- Mo3Se4Te2 [Cm]: r2SCAN+rVV10 theoretical density 7.097 g cm⁻³, mean NN distance 2.570 Å, cell length a 13.65 Å, b lattice parameter 3.386 Å, c 10.36 Å, angle β between the conventional lattice vectors a and c 122.9 °